Compound & Case & Functional & Remark & Result \\
\hline
dimerized Si(100)-(2×1) slab bearing one OH per dimer along one side of the row and one H per dimer along the other & reaction O-H* + MoO2Cl2 → O-MoO2Cl* + HCl, in-plane cell area 1.18 nm² & optB88-vdW//r2SCAN+rVV10 & r2SCAN+rVV10 missed its lab check on barriers & reaction barrier from the adsorbed state 0.72 eV; ETS relative to the separated reactants -0.26 eV \\
amorphous SiO2 with 4.1 OH per nm² & reaction O-H* + SiH4 → O-SiH3* + H2, 1.45 nm² cell & HSE06-D3(BJ)//r2SCAN+rVV10 & r2SCAN+rVV10 missed its lab check on barriers; one patch of a glass that a learned potential made; the slab has a lower form & reaction barrier from the adsorbed state 1.64 eV; ETS relative to the separated reactants 1.23 eV \\
Si0.5Ge0.5(100)(2×1) with one H per dimer atom & etch step (*Ge)(*GeH)(*Si)SiF + HF(g) + H2O(g) → (*Ge)(*Si)SiF2 + *GeH2 + H2O(g) (HF breaking the Si-Ge dimer bond, with H2O as the proton's relay), reactant-state bonds at one Si centre: r(Si–F) = 1.61 Å, r(Si–Si) = 2.36 Å, r(Si–Ge) = 2.39/2.45 Å, cell area = 1.22 nm² & r2SCAN+rVV10 & this method missed its lab check on barriers; a higher saddle may lie on the way; a lower path may exist; one random arrangement of the alloy; the saddle covers only a later part of the step & energy barrier from the adsorbed state 0.83 eV; transition state energy with respect to the separated reactants -0.07 eV \\
a-HfO2 with a surface OH coverage of 6.7 per nm² & reaction O-H* + Ru(EtCp)2 → O-Ru(EtCp)* + EtCpH (Ru(EtCp)2 = bis(ethylcyclopentadienyl)ruthenium), in-plane cell area 1.19 nm² & optB88-vdW//r2SCAN+rVV10 & r2SCAN+rVV10 missed its lab check on barriers; crowded by its periodic images; one patch of a glass that a learned potential made & reaction barrier from the adsorbed state 1.95 eV \\
β-Si3N4(0001) with 6.0 NH2 and 6.0 NH per nm² & reaction N-SiH2(NEt2)* + N → N-SiH(NEt2)* + NH (hydrogen abstraction by a radical; following N-H* + SiH2(NEt2)2 → N-SiH2(NEt2)* + HNEt2; the grafted Si is bonded to one NH of the surface), 1.50 nm² cell & rev-vdW-DF2//r2SCAN+rVV10 & not checked against measurements & reaction barrier with respect to the adsorbed initial state 0.17 eV; TS energy relative to isolated reactants 0.01 eV; E(TS) − E(adsorbed products) 0.21 eV; overall barrier for reaction and desorption, taken as the largest uphill energy difference from any earlier to any later state 0.38 eV \\
otherwise hydrogen-covered (000-1) face of 4H-SiC with bilayer steps & reaction NH3(g) → NH2* + H* (dissociative adsorption) at two neighbouring atoms of a step's edge (bare Si and bare Si), in-plane supercell area 2.62 nm² & ωB97M-V//r2SCAN+rVV10 & r2SCAN+rVV10 missed its lab check on barriers; a spin crossing wasn't calculated & energy barrier measured from the adsorbed state 0.08 eV; reverse barrier height Eb,rev 2.53 eV \\
bare molybdenum(110) & reaction CHO2* → CHO* + O* at a full inhibitor layer of HCOOH (bound by HCOOH → CHO2* + ½ H2; 7.2 per nm²), in-plane cell area 1.54 nm² & r2SCAN+rVV10 & this method missed its lab check on layers' densities and losses & activation barrier 1.71 eV \\